NiTe in R3m / r²SCAN / Ni-3d N(E_F) per eV per Ni atom: 0.55 / Te-5s N(E_F) per eV per Te atom: 0.037 / Te-5p N(E_F) per eV per Te atom: 0.41
Ca8Pd5Au in I-4 / r²SCAN / Ca-3d N(E_F) per eV per Ca atom: 0.34 / Pd-4d N(E_F) per eV per Pd atom: 0.057 / Au-5d N(E_F) per eV per Au atom: 0.024
Zr3RhS in Cmcm / r²SCAN / CIELAB lightness: 79 / CIELAB a*: -2 / CIELAB b*: 10 / metric chroma C*_ab: 10
In₅CuCa₆ in Cmmm / r²SCAN / average Ca Bader charge: 1.31 e / average Cu Bader charge: -1.25 e / average In Bader charge: -1.32 e
Ag₄Mg₅ in I4/mmm / r²SCAN / Ag-4d N(E_F) per eV per Ag atom: 0.022
C₁₁H₁₀Cl₂N₂NiO in P-1 / r2SCAN+rVV10 shifted to the HSE06 gap / theoretical optical absorption onset relative to E_g: 0.59 eV / direct absorption onset at α = 10 μm⁻¹: 4.29 eV / α at 589 nm (direct transitions only): 0.00 per μm / maximum theoretical PV efficiency for a 0.5-micrometer-thick absorber (direct absorption only): 3.9 %
ScYTl₂S₄ in P2/m / r2SCAN+rVV10 / mean Tl Bader volume: 28.4 Å³ / mean Y Bader volume: 14.2 Å³ / mean Sc Bader volume: 10.4 Å³ / mean S Bader volume: 28.3 Å³
Ag3SBr in Cmcm / r²SCAN / CBM effective mass: 0.20 m_e
ordered AgAlTe₁.₅S₀.₅ in C2 / r2SCAN+rVV10 / bulk-to-shear modulus ratio: 3.02 / longitudinal sound velocity: 3.81 km s⁻¹ / shear sound velocity: 1.82 km s⁻¹ / Debye sound velocity v_D: 2.05 km s⁻¹ / Θ_D: 202 K / κ_L,min: 0.45 W m⁻¹ K⁻¹
GaIF in P-1 / r2SCAN + SOC / band gap E_g including spin-orbit coupling (r2SCAN): 2.27 eV
Ca3PaPu2N6 in C2/m / r²SCAN / saturation magnetization: 0.57 T / Fermi-level spin polarization: 100 %
Ni6AsTe2 in I4mm / r²SCAN / average Ni Bader charge: 0.06 e / average As Bader charge: -0.20 e / average Te Bader charge: -0.08 e
Rh2PtSb in P4/mmm / r²SCAN / Rh-4d N(E_F) per eV per Rh atom: 0.98 / Pt-5d N(E_F) per eV per Pt atom: 0.61 / Sb-5s N(E_F) per eV per Sb atom: 0.002 / Sb-5p N(E_F) per eV per Sb atom: 0.025
In₂RuLa₅ in Pbam / r²SCAN / ε″ (interband, 3 eV): 12 / ε″ (interband, 5 eV): 5.9
Bi25FeO40 in P23 / r2SCAN+U / theoretical band gap with SOC: 1.36 eV
rubidium triborate (RbB₃O₅) in P2₁2₁2₁ / r²SCAN / mean Rb Bader volume: 27.5 Å³ / mean B Bader volume: 1.4 Å³ / mean O Bader volume: 16.1 Å³
AgSc₃C in I4/mcm / r²SCAN / ε″ (interband, 3 eV): 12 / ε″ (interband, 5 eV): 8.7
Sn₃PdRu₂Mg₃ in P-62m, Mössbauer signal from 99Ru nuclei / r²SCAN / Ru IS vs. Ru metal: -0.66 mm/s / Ru quadrupole coupling constant: 0.50 mm/s / EFG V_zz (Ru): 6.43 ×10²¹ V/m² / asymmetry parameter of the electric field gradient at Ru: 0.00
Hg₆NaF₁₂ in R-3 / r²SCAN / minimum Na–F interatomic distance: 2.28 angstrom / minimum Hg–F interatomic distance: 2.30 angstrom
thallium dihydrogen phosphite (TlH₂PO₃) in Pna2₁ / HSE06 / theoretical smallest direct gap: 4.85 eV / theoretical band gap with SOC: 4.63 eV / theoretical E_g^dir (with SOC): 4.63 eV
C₅H₈N₄OS in P2₁/c / r2SCAN+rVV10 / minimum H–N interatomic distance: 1.02 angstrom / minimum C–H interatomic distance: 1.08 angstrom / minimum C–O interatomic distance: 1.24 angstrom / minimum C–N interatomic distance: 1.32 angstrom / d_NN(C–C): 1.36 angstrom / minimum C–S interatomic distance: 1.73 angstrom
CoTaP in P2₁/m / r²SCAN / net spin moment: 0.04 μ_B/atom
CuBa₂PO in P2₁/m / r²SCAN / Ba 5p orbital occupancy per atom: 5.9 / centroid of the occupied Ba 5p PDOS (E_VBM = 0): -13.35 eV / Cu 3d orbital occupancy per atom: 9.8 / centroid of the occupied Cu 3d PDOS (E_VBM = 0): -2.59 eV / P 3p orbital occupancy per atom: 4.7 / centroid of the occupied P 3p PDOS (E_VBM = 0): -1.97 eV
TiSc₂Rb₃Se₆ in C2/m / r2SCAN+rVV10 / magnitude of e²qQ/h at the Ti site: 42.0 MHz / position of the highest-frequency peak in the titanium NQR spectrum: 8.83 MHz